Simulation summary

Within r2SCAN+rVV10, cluster of 4 Ta atoms on Pt(111) (most stable three-dimensional or standing geometry) is found to have a closest Ta···Ta contact within the cluster of 2.60 Å, a d_min(Pt_surf) of 2.49 Å, a Σq_Bader over the cluster atoms of 3.16 e, a sum of the Hirshfeld spin moments of the cluster atoms of 1.7 μ_B and a binding energy of the cluster to the surface, relative to the free cluster in the same frozen geometry (positive if bound) of 16.16 eV.